1. HfNCl/GaSe vdW heterojunction: HSE06 with r2SCAN's spin-orbit shift computed lower sheet's gap 2.98 eV, computed upper sheet's gap 3.37 eV
2. PtS2/PtSe2 vdW heterojunction: HSE06 with r2SCAN's spin-orbit shift computed lower sheet's gap 1.74 eV, computed upper sheet's gap 2.62 eV
3. TiNBr/PbFI vdW heterojunction: HSE06 with r2SCAN's spin-orbit shift computed lower sheet's gap 2.77 eV, computed upper sheet's gap 1.60 eV
4. CdI2/PtO2 vdW heterojunction: HSE06 with r2SCAN's spin-orbit shift computed lower sheet's gap 3.43 eV, computed upper sheet's gap 3.12 eV
5. CaI2/MgAl2S4 vdW heterojunction: HSE06 with r2SCAN's spin-orbit shift computed lower sheet's gap 3.02 eV, computed upper sheet's gap 4.65 eV
6. BN/W0.75Mo0.25Te2 vdW heterojunction: HSE06 with r2SCAN's spin-orbit shift computed lower sheet's gap 1.22 eV, computed upper sheet's gap 5.65 eV
7. MgBr2/WSe2 vdW heterojunction: HSE06 with r2SCAN's spin-orbit shift computed lower sheet's gap 1.72 eV, computed upper sheet's gap 5.90 eV
8. InOCl/Sb2Te3 vdW heterojunction: HSE06 with r2SCAN's spin-orbit shift computed lower sheet's gap 0.718 eV, computed upper sheet's gap 4.25 eV
9. HfS2/ZrSSe vdW heterojunction: HSE06 with r2SCAN's spin-orbit shift computed lower sheet's gap 1.38 eV, computed upper sheet's gap 2.01 eV
10. PbBi2Te4/PtTeS vdW heterojunction: HSE06 with r2SCAN's spin-orbit shift computed lower sheet's gap 1.23 eV
11. MoSe2/ZrNI vdW heterojunction: HSE06 with r2SCAN's spin-orbit shift computed lower sheet's gap 1.17 eV, computed upper sheet's gap 1.79 eV
12. HfNI/CdI2 vdW heterojunction: HSE06 with r2SCAN's spin-orbit shift computed lower sheet's gap 3.12 eV, computed upper sheet's gap 1.37 eV
13. InSe/ZrNCl vdW heterojunction: HSE06 with r2SCAN's spin-orbit shift computed lower sheet's gap 2.88 eV, computed upper sheet's gap 2.39 eV
14. WSeS/SnSe2 vdW heterojunction: HSE06 with r2SCAN's spin-orbit shift computed lower sheet's gap 1.45 eV, computed upper sheet's gap 1.90 eV
15. In2Se3-oct/In2Se3-tet vdW heterojunction: HSE06 with r2SCAN's spin-orbit shift (remark: unreliable, as it has next to no gap) computed lower sheet's gap 1.50 eV, computed upper sheet's gap 1.50 eV
16. W0.5Mo0.5Te2/WSTe vdW heterojunction: HSE06 with r2SCAN's spin-orbit shift computed lower sheet's gap 1.65 eV, computed upper sheet's gap 1.29 eV